•N≡Si2Ga dangling bond with an added H, near the interface of Si3N4 on polar-face GaN, interface 1, GaN (0001) (Ga face)/amorphous Si3N4, d = 1.1 Å into the Si3N4 by r2SCAN (remark: one site in one model; a lower structure may be missing; not checked against measurements) -> binding energy relative to an isolated H atom with the Fermi level at midgap of GaN (positive = bound) 3.99 eV, hydrogen binding energy referenced to the isolated atom in the n-type limit (Fermi energy at the CBM of GaN, positive if favorable) 2.81 eV